Calculated properties

crystal  space group  case  theory  remark  result
orthorhombic BiNbO4  Cmcm  -  PET-MAD-S 1.6 (machine-learned potential)  -  bulk modulus 56 GPa
tetragonal TiNbO4  I-4m2  +4.5% shear strain between [100] and [001]  SCAN  -  magnetic moment 0.13 μB/atom
hexagonal MgZrPd2  P63/mmc  -  WC  -  volume 17.7 Å³/atom
Ti6RuTeSe  P-6  on the lattice of Zr6RuTeSe  DFT-r2SCAN  -  mean distance to the nearest neighbour 2.742 Å; mean distance from the Ti site to its first shell of neighbours 3.138 Å
C5H5BrClN  Pca21  at 1.5 GPa  DFT-r2SCAN  doubtful  hole mass (harmonic mean over directions) 3.413 m_e
monoclinic ordered GaSe0.5S0.5  Cm  -3% uniaxial strain along [100]  vdW-DF2  -  calculated smallest direct gap 1.692 eV
tetragonal CTe2  P42/mnm  -  HSE06+D3  -  volume 40.3 Å³/atom
Y4H11F  Cm  -  DFT-r2SCAN  -  electron effective mass 0.60 m_e
rhombohedral Ta2W3Mo2  R-3m  -2% biaxial strain in the (0001) plane  PET-MAD-S 1.6 (machine-learned potential)  -  volume 16.0 Å³/atom
rhombohedral PtCu3Al3  R3m  -  SevenNet-l3i5 (machine-learned potential)  without LO-TO splitting  highest zone-center phonon 347 cm-1
monoclinic Pb2CN2Cl2  C2/m  -  DFT-PBEsol  -  calculated band gap 2.32 eV
tetragonal Au5Zn3  P4/mmm  at 10 GPa  r2SCAN+D3(BJ)+SOC  -  volume 14.8 Å³/atom
orthorhombic Fe3Pt2PdNi6  Pmm2  -  HSE12s  doubtful: the cell isn't fully relaxed  calculated band gap 0.00 eV
Nb11Cr  Cmmm  -  HSE12s  -  density of states within about 0.4 eV of the Fermi level 1.059 states/eV per atom
Ni2Ge  P-62m  -  DFT-r2SCAN  -  volume 11.7 Å³/atom
Ta5WTi4  P4/mmm  at 3 GPa  DFT-r2SCAN  -  density of states within about 0.2 eV of the Fermi level 1.683 states/eV per atom
triclinic C18H12N4  P-1  -  BEEF-vdW  doubtful: it includes the strain energy of another functional's geometry  formation energy 0.05 eV/atom
monoclinic ordered GeSe0.25Te0.75  Cm  +5.4% shear strain between [010] and [001]  DFT-HSE06  -  mean distance to the nearest neighbour 2.706 Å; shortest distance from Te to its first shell of neighbours 2.779 Å; longest distance from Te to its first shell of neighbours 3.451 Å
Ti2Rh2ZnGa  C2/m  -  MACE-MPA-0 (machine-learned potential)  -  lowest optical phonon at the zone centre (negative if imaginary) 41.89 cm⁻¹
cubic La6GdSe8  Fm-3m  -  PBEsol+U  -  spin polarisation near the Fermi level 6.35 %; largest spin moment on one atom 6.937 μB
monoclinic Mo3ReSe4Te4  Pm  +1% uniaxial strain along [010]  r2SCAN+rVV10  -  density of states within about 0.4 eV of the Fermi level 0.293 states/eV per atom; energy relative to the unstrained cell 0.892 meV/atom; uniaxial stress, positive in tension 1.042 GPa
orthorhombic MgCd2Zn2O5  C2221  -  DFT-r2SCAN  -  formation energy -1.70 eV/atom
Ni4Cu3  I4/mmm  -0.75% biaxial strain in the (001) plane  DFT-r2SCAN  -  lattice constant a 2.463 Å; lattice constant c 24.98 Å; density 9.321 g/cm³; mean distance to the nearest neighbour 2.441 Å; shortest distance from Cu to its first shell of neighbours 2.463 Å; longest distance from Cu to its first shell of neighbours 2.542 Å
tetragonal K2ZrF4Br2  I4/mmm  -  DFT-PBEsol  -  static dielectric constant 6.0